Calculated properties

orthorhombic SnS [Pnma], (110)-oriented surface, slab thickness = 7.6 Å; DFT (PBE); CBM depth below vacuum 4.1 eV [experiment: SnS (Pnma): electron affinity 3.65 eV (single crystal, 300 K, XPS and IPES)]